Calculated properties

compound; symmetry; case; method; heat of solution of In [eV]; heat of solution of In at saturation [eV]; change of volume by one atom of In [Å³]
HfZr2N; Cmc21; dilute In solute; DFT-r2SCAN; 0.21; 1.34; -1.1
Y3Ge5; Fdd2; dilute In solute; DFT-PBEsol; 0.44; 0.52; 7.8